Calculated properties

YGa2Sb in P4/mmm, #123
functional: r2SCAN
B_0: 66 GPa

Ta6FeGa2 in P-62m, #189
functional: r2SCAN
B_0: 204 GPa

SrAg2FeF8 in P2/m
functional: r2SCAN+U
B_0: 42 GPa

KLiZnS2 in I-4m2, #119
functional: r2SCAN
B_0: 34 GPa